| compound | system | functional | remark | result |
|---|---|---|---|---|
| gaseous Mg(O2CH)2 | name: bis(formato)magnesium | B2GP-PLYP-D3(BJ)//ωB97X-D3(BJ) | not checked against measurements | vertical ionization energy 11.59 eV; adiabatic ionization energy (the cation is rearranged) 10.54 eV |
| gaseous SiClI3 | name: chlorotriiodosilane | CCSD(T)//ωB97X-D3(BJ) | - | vertical ionization energy 9.49 eV |